Within BEEF-vdW, a sheet of Hf$_2$Pt$_3$S$_7$Se$_3$ (remark: doubtful) is found to have an electron affinity of 4.93 eV. Within LDA, BaCaAsF (P4/nmm, #129) is found to have a calculated direct band gap of 1.631 eV. A (0001) film of Mg$_6$Ir$_2$Rh (slab thickness of about 8 Å, indexed in the ordered cell, Mg atoms nearest the surface replaced with In) was studied in HSE06 (remark: doubtful), where its E$_{vac}$ − E$_F$ equals 3.46 eV. The (11-20) surface of TiMoC (R3m) (7.5 Å film) was studied in r²SCAN+SOC (remark: doubtful: the cells may differ in a second way, such as a distortion that only some of them made, so their differences needn't come from the stated change), where its D(E) averaged from about 0.2 eV below to about 0.2 eV above E$_F$ equals 0.720 states/eV per atom. Neutral lithium in an interstitial position (Li$_\text{i}$) in Sc$_2$Br$_2$Cl (C2/m, #12) (30-site supercell, all Δμ = 0 relative to the elemental phases) was studied in HSE06+D3(BJ) (remark: doubtful: it includes the strain energy of another functional's geometry), where its E$_f$ equals -0.18 eV. Within HSE06, Al2SiSe (I-42d) is found to have an electron band mass of 0.35 m_0. Within LDA, neutral hydrogen in an interstitial position (H$_\text{i}$) in BeCd$_4$SSe$_4$ (R3m, #160) (40-site supercell, all Δμ = 0 relative to the elemental phases) (remark: doubtful: it includes the strain energy of another functional's geometry) is found to have an E$_f$ of 1.33 eV. Within r²SCAN+rVV10, a cadmium-for-silver substitution (Cd$_\text{Ag}$) in SrCaAgBi (F-43m, #216) (1 of 8 replaced) (remark: doubtful: the moment doesn't fit the electron count, so bands are partly filled on this k-mesh) is found to have a total spin magnetic moment of the cell of 0.603 μ_B and a maximum local spin moment of 0.085 μ_B.